orthorhombic Pd2ZnSi (#63); r2SCAN meta-GGA; minimum palladium–silicon bond distance d_min: 2.42 angstrom; minimum palladium–zinc bond distance d_min: 2.71 angstrom